1. K2PmBiSe4 in P2/m, No. 10: r2SCAN+rVV10 hole mass (along a) 0.46 m_e, hole mass (along b) 2.3 m_e, hole mass (normal to the ab plane) 16 m_e